With transition-state theory on rev-vdW-DF2//r2SCAN+rVV10, we obtain for the reaction Hf(NMe2)4 → HfC6H18N3* + C2H6N* (Hf(NMe2)4 = tetrakis(dimethylamido)hafnium) on Mo(110) surface covered by half a monolayer of oxygen on triply coordinated sites in a (2×1) pattern (1.12 nm² cell, gas at 10 Pa) (remark: this method missed its lab check on sticking probabilities; no saddle was found; the adsorbed molecule has a nearly broken bond) a log₁₀ of the forward reaction rate per surface site (s⁻¹) at 250 °C, back reaction ignored of 4.1.
With transition-state theory on r2SCAN+rVV10, we obtain for the reaction AlMe3 → AlMe2* + Me* (AlMe3 = trimethylaluminium) at a full inhibitor layer of aniline (bound by aniline → C6H6N* + ½ H2; 2.0 per nm²) on clean W(110) (1.48 nm² cell, gas at 10 Pa) (remark: not checked against measurements; with estimated vibrations) a log₁₀ of the forward reaction rate per surface site (s⁻¹) at 250 °C, back reaction ignored of 4.4.